crystal, case, functional, length of the breaking C-H bond in the transition state [angstrom], "transition-state imaginary-mode wavenumber with immobile slab atoms, sign dropped [cm⁻¹]", net Bader charge on the adsorbate in the activated complex [e], change in forward activation energy on including zero-point energy [eV]
the reaction Ru(acac)3* → Ru(CH3C(O)CHC(CH2)O)(acac)2* + H* on Ru(0001) precovered with 3.1 C2H5 per nm², "1.59 nm² cell, acac: acetylacetonate", rev-vdW-DF2, 1.45, 925, -1.24, -0.13
the reaction CH3CH2CH2* → CH3CHCH2* + H* on Co/Si-terminated CoSi2(110), -, rev-vdW-DF2, 1.56, 724, -0.31, -0.13